Simulation summary

r2SCAN gives trigonal Sn3Sc2N4 in P-3m1, no. 164 a spectral reflectance at 589 nm of 23.50 %, an index of refraction n for 589 nm light of 2.426, a k at 589 nm of 0.974, an index of refraction n for 193 nm light of 1.730 and a k at 193 nm of 2.078. PBEsol+D3(BJ) predicts that monoclinic TeSe3O8 in Pm, no. 6 (uniaxially strained by +2% along [010]) has a calculated minimum direct band gap of 3.345 eV. PBEsol gives tetragonal GaLiCl4 in I-4, no. 82 an elastic stiffness constant C33 of 11.33 GPa, an elastic stiffness constant C44 of 5.32 GPa, a νH of 0.272, a longitudinal wave velocity of the polycrystalline aggregate of 2.033 km/s, a transverse sound velocity vt of the polycrystalline aggregate of 1.137 km/s and a θD^el of 125.5 K. r2SCAN predicts that rhombohedral GaPd3Ca2 in R-3m, no. 166 has a near-Fermi-level density of states (DOS, window half-width ≈ 0.2 eV) of 0.397 states/eV per atom, a modulus of rigidity (Hill average) of 35.66 GPa, a Hill Young's modulus EH of 95.07 GPa, an elastic stiffness constant C11 of 159.3 GPa, an elastic stiffness constant C12 of 57.28 GPa and an elastic stiffness constant C13 of 63.16 GPa. PET-OMAD-S (machine-learned potential) predicts that rhombohedral Ag2CaLi2Sb2 in R-3m, no. 166 has a volume of 21 Å³ per atom. WC gives trigonal InB5AsSb5 in P3m1, no. 156 a calculated band gap of 0.0 eV. HISS predicts that cubic AlFe3 in Fm-3m, no. 225 (uniaxially strained by -3.6% along [111]) (remark: doubtful: the cells may be in different spin or electronic states, so their differences needn't come from the stated change) has a near-Fermi-level density of states (DOS, window half-width ≈ 0.2 eV) of 0.294 states/eV per atom, a spin polarization near the Fermi level of -23.41 %, a largest local spin magnetic moment μ_spin of 3.047 μB, an E_strained − E_unstrained of -65.48 meV atom⁻¹ and a uniaxial stress (tension positive) of -6.471 GPa. Experimentally, unstrained AlFe3 (Fm-3m) has an ordered moment of 2.14 μB (for Fe, Fe I site). r2SCAN gives trigonal Zn3SSe2 in P3m1, no. 156 a directionally averaged hole effective mass (harmonic mean) of 0.396 m_0. rVV10 predicts that monoclinic Ge2H12B2N2 in P21/c, no. 14 has an electron effective mass m* of 0.81 m_0. HSE06 gives rhombohedral Mg3Hg2S4Se in R3m, no. 160 ([11-20]–[0001] shear strain: +4.5%) a calculated band gap of 1.5 eV. r2SCAN gives Mn4FePtNi4 in P4mm a volume of 13 Å³ per atom. GFN1-xTB (tight binding) gives orthorhombic VTi3N4 in Cmmm, no. 65 (-2.25% isotropic strain within the (001) plane) an E_strained − E_unstrained of 9.313 meV atom⁻¹ and a mean biaxial stress (tension positive) of -8.752 GPa.